ZrTiInN in No. 187 / DFT-PBE / lowest optical phonon at the zone centre (negative if imaginary) 62.93 cm⁻¹
Ti2NbN3 in No. 164 / MACE-MPA-0 (machine-learned potential) / lowest optical phonon at the zone centre (negative if imaginary) 134.9 cm⁻¹
CrNb2CN2 in Immm / SevenNet-l3i5 (machine-learned potential) / lowest optical phonon at the zone centre (negative if imaginary) 56.25 cm⁻¹
PdPt5Ge3 in No. 38 / PET-OMat-S (machine-learned potential) / lowest optical phonon at the zone centre (negative if imaginary) 41.85 cm⁻¹
Sn2Ge3S2Te3 in No. 8 / PET-MAD-S 1.6 (machine-learned potential) / lowest optical phonon at the zone centre (negative if imaginary) 41.50 cm⁻¹
PdNiBi2 in No. 164 / MACE-MPA-0 (machine-learned potential) / lowest optical phonon at the zone centre (negative if imaginary) 77.41 cm⁻¹
TiMoAl6 in C2/m / DFT-PBE / lowest optical phonon at the zone centre (negative if imaginary) 165.4 cm⁻¹
PbSnSSe in No. 160 / DFT (LDA) / lowest optical phonon at the zone centre (negative if imaginary) 24.49 cm⁻¹
In5GaAs6 in No. 8 / DFT-PBE / lowest optical phonon at the zone centre (negative if imaginary) 43.66 cm⁻¹
ZrSiC2 in No. 186 / SevenNet-l3i5 (machine-learned potential) / lowest optical phonon at the zone centre (negative if imaginary) 51.33 cm⁻¹
Na2ZnSnO4 in No. 12 / SevenNet-0 (machine-learned potential) / lowest optical phonon at the zone centre (negative if imaginary) 128.8 cm⁻¹
RuNiSi4 in P4/mmm / DFT-PBE / lowest optical phonon at the zone centre (negative if imaginary) 121.8 cm⁻¹
InGaAlP3 in Imm2 / DFT-PBE / lowest optical phonon at the zone centre (negative if imaginary) 75.55 cm⁻¹
Ni2AlSb in Pmm2 / DFT-PBE / lowest optical phonon at the zone centre (negative if imaginary) 103.2 cm⁻¹
WSiC2 in No. 186 / MACE-MPA-0 (machine-learned potential) / lowest optical phonon at the zone centre (negative if imaginary) 56.23 cm⁻¹
LaPdRuSn2 in No. 119 / DFT-PBE / lowest optical phonon at the zone centre (negative if imaginary) 70.73 cm⁻¹
K2Pb2Si2O7 in No. 147 / MACE-MPA-0 (machine-learned potential) / lowest optical phonon at the zone centre (negative if imaginary) 42.50 cm⁻¹
SnSb2Se2Te2 in No. 160 / rVV10 / lowest optical phonon at the zone centre (negative if imaginary) 32.81 cm⁻¹
MgCdZnO3 in No. 156 / MACE-MPA-0 (machine-learned potential) / lowest optical phonon at the zone centre (negative if imaginary) 58.91 cm⁻¹
InGaSSe in No. 164 / PBE+D3(BJ) / lowest optical phonon at the zone centre (negative if imaginary) 19.90 cm⁻¹
PtNiCu2 in No. 12 / DFT-PBEsol / lowest optical phonon at the zone centre (negative if imaginary) 113.8 cm⁻¹
Mg3Sn in P63/mmc / MACE-MPA-0 (machine-learned potential) / lowest optical phonon at the zone centre (negative if imaginary) 73.02 cm⁻¹
HfZrNi2Sn2 in R3m / DFT-PBE / lowest optical phonon at the zone centre (negative if imaginary) 109.5 cm⁻¹
CoPt3Ni2 in No. 123 / DFT-PBEsol / lowest optical phonon at the zone centre (negative if imaginary) 70.94 cm⁻¹